Computed values

TiNb4 in C2/m, (100) surface, 20.2 Å film / HSE / vacuum work function: 3.54 eV